Simulation summary

Crystal	Symmetry	System	Method	¹⁴N isotropic hyperfine coupling constant [MHz]	Dipolar hyperfine coupling T of ¹⁴N (A∥ = A$_{iso}$ + 2T) [MHz]	C$_{Q}$(¹⁴N) [MHz]	Quadrupolar asymmetry parameter η$_{Q}$	Voronoi spin population of the atom [electrons]	net s-electron spin within the atom's projector augmented-wave sphere [electrons]
wurtzite aluminum nitride	P6$_{3}$mc	Pd substitutional on Al (Pd$_{Al}$), charge -2, spin 1/2, about Cs symmetry, nucleus: N with 3 Al at 1.79 to 1.82 Å and 1 Pd at 2.20 Å, 2.2 Å from the atom with the most spin, mean of 2 alike	HSE06 hybrid DFT	3.84	2.68	0.94	0.53	0.048	0.002